Calculated properties

We ran optB88-vdW on Ta2CN (P-6m2) (+2.4% uniaxial strain along [0001]) and found that its calculated band gap is 0.0 eV.